Calculated properties

| Formula | System | Theory | Remark | Overall barrier (without zero-point energy) [eV] |
|---|---|---|---|---|
| inward diffusion of S at the Rh(100) surface | 1.7 S atoms/nm², from its most stable site on the surface to that 2.15 to 4.3 Å deep | RPBE on rescaled rev-vdW-DF2 geometries | not checked against measurements; the saddle leads to a state with a displaced host atom | 4.56 |